Calculated properties

crystal & symmetry & case & functional & remark & result \\
\hline
monoclinic HfO2 & P21/c & N on O's site next to Zr on Hf's site, charge -1, on the O site with 4 Hf at 2.14 to 2.25 Å, atom: Hf with 6 O at 2.06 to 2.26 Å and 1 N at 2.12 Å, 2.1 Å from the defect & PBEsol ΔSCF on r2SCAN geometries & such values missed their lab check, which had only other elements; the frozen core may make Hf's shifts 10 to 20% too large & Hf 4f core-level binding energy shift from the defect-free crystal -0.59 eV \\
antipolar orthorhombic (Pbca) HfO2 with La on 6.25% of the cation sites and Ta on 6.25% of the cation sites & - & clamped to the polar phase's (001) plane at +2% biaxial strain, in its own lowest orientation, one quasi-random Hf28La2Ta2O64 cell & r2SCAN+rVV10 & - & effective coordination number (ECN) of O 3.3; mean bond length at O sites 2.147 angstrom \\
O_i point defect near the interface of a-Al$_{2}$O$_{3}$ on a-InGaZn$_{4}$O$_{7}$ & - & 4.3 Å into the amorphous InGaZn4O7 from interface 1, bonded to 1 Ga + 1 In + 2 Zn at charge 0, bonded to 2 Al + 1 In + 1 Zn at charge -2 & HISS & one site in one model; a metastable level in HSE06; includes a wider rearrangement of the stack; not converged with the cell's size; its depth differs with its charge; the same calculation in HSE06 missed its lab check & (-1/-2) charge transition level above the VBM of amorphous InGaZn$_{4}$O$_{7}$ 1.16 eV \\
CH3C(O)CHCCH2 adsorbed on Si-terminated IrSi(011) (axes b < a < c) precovered with 15.3 Si per nm² & - & 1.57 nm² cell & optB88-vdW//rev-vdW-DF2 & the same calculation in rev-vdW-DF2 missed its lab check on clean surfaces; the surface itself rearranges; the layer is metastable & energy of adsorption (negative = exothermic) -3.43 eV; E$_{ads}$ − E$_{ads}$(clean surface), positive if weaker -0.58 eV \\
gas-phase dissociative electron attachment e⁻ + Sn(OEt)4 → Sn(OEt)3 + OEt⁻ & - & - & PBE0-D3(BJ)//ωB97X-D3(BJ) & not checked against measurements & minimum energy thermochemically required for the reaction at 0 K 1.48 eV \\
the aqueous cleavage of the Si-Si bond of SiF3-SiH2BH3⁻ (a cluster model of boron-doped silicon) by OH⁻ & - & 3 further explicit waters, etchant at 1 mol/L, associative path & PBE0-D3(BJ)/SMD//B3LYP-D4 & this method missed its lab check; no saddle was found, so a constrained structure stands in for it; continuum solvation is poor at so high a charge & Gibbs free energy of the first transition state (Si-O bond formation and H transfer) relative to the separated reactants at 25 °C 41.6 kJ mol⁻¹ \\
amorphous In-Ga-Zn-O (In:Ga:Zn = 4:1:1) & - & O atom (neighbours Zn at 2.08 Å (which has 5 O), In at 2.10 Å (6 O), In at 2.14 Å (6 O), In at 2.30 Å (6 O)), defect-free, melt-quenched sample 5, broadened by 1 eV, energy scale aligned to the experimental peak of ZnO & LAK with a full core hole on r2SCAN geometries & such values missed their lab check; a learned potential made the glass & onset energy of the oxygen K-edge NEXAFS spectrum at the 0.25 Mb level 531.71 eV; centre of gravity of the oxygen K-edge X-ray absorption spectrum over 528–548 eV 538.23 eV; photon energy of the 1st of 2 absorption maxima at the oxygen K edge 533.7 eV; E$_{peak}$ (O K-edge XAS, 2nd of 2 peaks) 538.8 eV \\
first intermediate in H$_{3}$PO$_{4}$-induced Hf–O bond rupture in water for a Hf(OH)$_{3}$–OHf(OH)$_{3}$ cluster representing HfO$_{2}$ & - & no further explicit waters, etchant at 1 mol/L, a path on which the metal first binds the new group; at this point: with the bond whole and a new group other than water on the metal & B3LYP-D4/C-PCM & - & internuclear distance of the scissile Hf–O bond to the leaving group 1.992 angstrom \\